DFT results

Compound & Space group & Case & Method & Remark & Result \\
\hline
Zr4Cr3N7 & C2/m & - & MACE-MPA-0 (machine-learned potential) & - & compression modulus 219 GPa \\
orthorhombic GeTiSe$_{4}$ & Cmmm, no. 65 & - & LAK & - & E$_{form}$ -0.44 eV per atom \\
TiGeSi4N8 & F-43m & - & PET-MAD-S 1.6+D3(BJ) (machine-learned potential) & - & isotropic shear modulus μ (Hill approximation) 179.4 GPa; Young's modulus E in the Hill approximation 439.9 GPa; elastic constant C$_{11}$ 433.4 GPa; elastic constant C$_{12}$ 185.3 GPa; elastic constant C$_{44}$ 229.6 GPa; Poisson's ratio (Voigt–Reuss–Hill average) 0.226 \\
WMoSe$_{3}$Te & - & sheet, in-plane uniaxial ε = +1.5%, ⊥ shortest lattice translation & HSE06@PBE & doubtful & electron affinity 3.67 eV \\